DFT results

oxygen-vacancy–chlorine complex near the interface of an amorphous HfO₂ film on amorphous In₂O₃, depth in a-HfO₂ = 2.0 Å, relative to interface 1; DFT-HSE06 (remark: one site in one model); spin-only total magnetic moment of the supercell, charge state +3: 0.00 Bohr magnetons; shortest bond length of the Cl atom, to Hf, charge state +3: 2.525 Å; Q(Cl) from IAO analysis, charge state +3: -0.18 e
amorphous Ga-Zn oxide (Ga:Zn = 1:1), Zn atom (neighbours O at 1.93, 1.94 and 1.97 Å; nearest metal Ga at 3.09 Å; 1.9 Å from the defect) at an O vacancy (charge +1; the missing O was bonded to 2 Ga and 1 Zn; nearest metals Ga at 1.9 Å, Zn at 1.9 Å, Ga at 2.5 Å, Zn at 3.0 Å and Ga at 3.4 Å); LAK on r2SCAN geometries (remark: a learned potential made the glass; this form is never the stable one in HSE06); spin-up minus spin-down s-electron count in the atomic PAW sphere: 0.021 electrons; l = 1 projected spin population in the atom's PAW augmentation sphere: 0.034 electrons; d-projected spin population within the atomic PAW sphere: 0.013 electrons